Calculated properties

Q: What does LAK give for a (11-20)-oriented surface of ordered AlP0.2As0.6Sb0.2 (No. 160) (8.2 Å thin film) (remark: doubtful: it includes the strain energy of another functional's geometry)?
A: The E_surf is 0.77 J/m2.

Task: estimate the vdW-DF-cx result for a (100)-oriented surface of Hf2TiN3 (No. 12) (13.2 Å thin film) (remark: doubtful: it includes the strain energy of another functional's geometry).
Answer: E_surf 2.06 J/m2